First-principles data

tetragonal Cu₃AsS₄, substitutional tin impurity at the sulfur site, sublattice concentration 1/16 | r2SCAN+D3(BJ)-ATM | density of states within about 0.4 eV of the Fermi level: 0.264 states/eV per atom
V₃P (I4̄, No. 82) | r2SCAN+D3(BJ)-ATM | density of states within about 0.4 eV of the Fermi level: 0.786 states/eV per atom
Ru2Si (Pnma), Co substituting for Ru (site 2 of 2), 1 in 16 | HSE06 | density of states within about 0.4 eV of the Fermi level: 0.501 states/eV per atom
Cu3Au-type Cu₃Pt, neutral copper vacancy, 32-atom supercell | r2SCAN | density of states within about 0.4 eV of the Fermi level: 0.473 states/eV per atom